compound & space group & method & shear modulus G [GPa] & Young's modulus [GPa] & Poisson's ratio & calculated density [g/cc] & incompressibility K [GPa] & universal elastic anisotropy index \\
\hline
tetragonal Ta$_4$NbRu$_3$ & P4/mmm & r²SCAN & 101 & 267 & 0.32 & 14.4 & 253 & 0.07 \\